Computed values

| Compound | Symmetry | Method | Density [g/cm³] | E_coh [eV atom⁻¹] | Electronic density of states at the Fermi level N(EF) [per eV per atom] |
|---|---|---|---|---|---|
| TaSb | Pnma | DFT-r2SCAN | 11.84 | 5.36 | 0.335 |